Calculated properties

| Crystal | Space group | Theory | Inversion energy by r2SCAN (negative if inverted) [eV] |
|---|---|---|---|
| MgGa2As2Te2S2 | R-3m | r2SCAN with spin-orbit coupling | -0.15 |
| PtSe | P4_2/mmc | r2SCAN with spin-orbit coupling | 0.31 |
| CaLaAgSeS2 | Pnma | r2SCAN with spin-orbit coupling | 1.99 |
| BaHfSe3 | P63/mmc | r2SCAN with spin-orbit coupling | -0.01 |
| LiBa2AlSi2 | Ibam | r2SCAN with spin-orbit coupling | -0.24 |